Calculated properties

MgTiN2 (space group R-3m) by DFT-r2SCAN → electron effective mass 0.49 m_e
SrInBi (001) surface (space group Pnma) by r²SCAN+rVV10 → surface energy 0.56 J/m2